According to r2SCAN+rVV10, one Ar atom in amorphous SiCN:H with a hydrogen content of 39 at.% (simulation cell Si36N22C28H54) (static geometry at the minimum-energy site of one simulation cell, centre 2.74 Å from the closest atom of the guest-free glass, closest contact Ar···H = 2.75 Å) (remark: the glass is a bond-switching model) has a highest harmonic frequency of the guest (host atoms fixed) of 70 cm⁻¹, a 2nd highest harmonic normal-mode frequency of the gas species with the glass network fixed of 50 cm⁻¹ and a 3rd highest harmonic frequency from the guest-only partial Hessian of 40 cm⁻¹. According to r2SCAN+rVV10, one Ne atom in amorphous SiO2 of low density (at one cell's lowest site, centred 3.07 Å from the nearest atom of the undisturbed glass, closest contact Ne to O 3.08 Å, at rest) (remark: the glass is a bond-switching model) has a highest harmonic frequency of the guest (host atoms fixed) of 70 cm⁻¹ and a 2nd highest harmonic normal-mode frequency of the gas species with the glass network fixed of 40 cm⁻¹. At the r2SCAN+rVV10 level, one CH4 molecule in methylated silica glass (SiCOH) with three Si atoms per methyl group (simulation cell Si30C10O55H30) (site of lowest insertion energy in one supercell, nearest atom of the unperturbed glass 2.55 Å from its center, tightest contact H–H 2.41 Å, thermal motion neglected) (remark: the glass is a bond-switching model) shows a 13th highest harmonic frequency of the guest (host atoms fixed) of 100 cm⁻¹. According to r2SCAN+rVV10, one NH3 molecule in non-crystalline SiBCN with 8 atom % H (represented by Si28B24N54C8H10) (static geometry at the minimum-energy site of one simulation cell, centre 1.95 Å from the closest atom of the guest-free glass, closest contact N···B = 1.61 Å) (remark: the glass is a bond-switching model; for the intact gas, which may also react with the glass) has a highest harmonic frequency of the guest (host atoms fixed) of 3510 cm⁻¹, a 2nd highest harmonic normal-mode frequency of the gas species with the glass network fixed of 3270 cm⁻¹, a 3rd highest harmonic frequency from the guest-only partial Hessian of 3240 cm⁻¹, a 4th highest harmonic frequency of the guest (host atoms fixed) of 1660 cm⁻¹, a 5th highest harmonic frequency of the guest (host atoms fixed) of 1590 cm⁻¹ and a 6th highest harmonic frequency of the guest (host atoms fixed) of 1380 cm⁻¹.